{"formula": "underdense amorphous InGaZnO4 of density 5.53 g/cm³", "case": "Ga atom (bonded to 4 O; 3.74 Å from the defect) at an O vacancy (charge 0; the missing O was bonded to 1 In, 2 Ga and 1 Zn; nearest metals Zn at 1.5 Å, Ga at 1.7 Å, Ga at 2.3 Å, In at 2.4 Å and Ga at 3.7 Å)", "xc": "r2SCAN", "remark": "not checked against measurements; a learned potential made the glass; with the core hole its sign may differ", "initial-state Ga 1s binding-energy shift (relative to its element's mean in the defect-free film) [eV]": -0.25, "initial-state Ga 1s binding-energy shift (relative to the same atom without the defect) [eV]": 0.00}
{"formula": "amorphous Ga2O3", "case": "Ga atom (bonded to 4 O; 3.77 Å from the defect) at interstitial H (charge -1; as H on metal; nearest metals Ga at 1.6 Å, Ga at 2.5 Å, Ga at 2.6 Å, Ga at 2.8 Å and Ga at 3.7 Å)", "xc": "r2SCAN", "remark": "not checked against measurements; a learned potential made the glass; usually not the lowest form at this charge; includes a lasting rearrangement of the glass; without the cell's charged background, about 0.2 eV higher per unit of positive charge; with the core hole its sign may differ", "initial-state Ga 1s binding-energy shift (relative to its element's mean in the defect-free film) [eV]": -0.42, "initial-state Ga 1s binding-energy shift (relative to the same atom without the defect) [eV]": -0.07}